Calculated properties

DFT (PBEsol) gives a neutral Cr vacancy defect (Vac_Cr) in A15 Cr3Si (32-atom cell, Si-rich) an energy of formation of 2.1 eV.

DFT (PBEsol) predicts that a neutral Ga vacancy defect (Vac_Ga) (site 1 of 2) in Sc3InGa2N6 [P3m1] (48-atom cell, from the pure elements) (remark: doubtful) has an energy of formation of 5.6 eV.

DFT (PBEsol) gives a neutral monovacancy (Vac_Te) in trigonal Te [P3_121] (27-atom cell, from the pure elements) (remark: doubtful) an energy of formation of 0.7 eV. When Te (P3121) is measured, the vacancy formation energy is 0.8 eV (single crystal, approximate, from quenched-in acceptor concentration attributed to vacancies, quenching).

DFT (PBEsol) predicts that neutral interstitial O (O_i) in quartz (SiO2) [P3_121] (27-atom cell, O-rich) has an energy of formation of 2.0 eV.

DFT (PBEsol) predicts that neutral antisite In on the Sb sublattice (In_Sb) in InSb-I (32-atom cell, Sb-rich) (remark: doubtful) has an energy of formation of 1.2 eV.

PBE+D3(BJ) gives the neutral O interstitial (O_i) in Ba4As3 [I-43d] (28-atom cell, As-rich) (remark: doubtful: it includes the strain energy of another functional's geometry) an energy of formation of -2.5 eV.

DFT (PBEsol) predicts that neutral antisite Zn on the S sublattice (Zn_S) (next to 3 Cd and 1 Zn) in ordered Cd0.5Zn0.5S [R3m] (28-atom cell, from the pure elements) has an energy of formation of 3.9 eV.

DFT-LDA predicts that a neutral As vacancy defect (Vac_As) in CuAu-I-type GaAs0.5Sb0.5 (under +2.4% of biaxial strain in the (001) plane, 32-atom cell, from the pure elements) (remark: doubtful: it includes the strain energy of another functional's geometry) has an energy of formation of 3.3 eV.